DFT results

Q: What does r2SCAN give for sulvanite Cu3NbTe4?
A: The volume is 26.4 Å³/atom.

Q: What does r2SCAN give for Ti2Ga3Al (I-4m2, No. 119)?
A: The volume is 15.4 Å³/atom.